At the HSE06 level, trigonal NbVMo (P3m1) shows a formation energy of -0.05 eV/atom. At the PBEsol level, orthorhombic tantalum(V) nitride (Ta₃N₅) (Cmcm) (+2.25% biaxial strain in the (010) plane, other dimensions held) shows a calculated smallest direct gap of 1.373 eV. At the HSE06+D3 level, Ca2Al2S2Se3 (P-3m1) shows a density of 3.236 g/cm³, a mean distance to the nearest neighbour of 2.446 Å, a lattice constant a of 3.964 Å, a lattice constant c of 16.41 Å and a mean distance from the Ca site to its 6 nearest neighbours of 2.829 Å. According to MACE-MPA-0 (machine-learned potential), Na2TlInBr4 (P2/m) has a volume of 33.2 Å³/atom. At the PBEsol level, cubic Hf₃TiRh₄P₄ (P4̄3m) (on the lattice of Hf3TiRh4As4) shows a calculated smallest direct gap of 0.807 eV. According to r2SCAN, rhombohedral Sn₃GeSi (R3m) has a volume of 29.4 Å³/atom. At the HSE06 level, cubic PtAlGe (F4̄3m) (remark: doubtful) shows a density of states within about 0.4 eV of the Fermi level of 0.280 states/eV per atom. According to EAM (force field), D019 WCo₃ (-2% uniaxial strain along [0001]) has an energy relative to the unstrained cell of 4.658 meV/atom and a uniaxial stress, positive in tension of -6.200 GPa.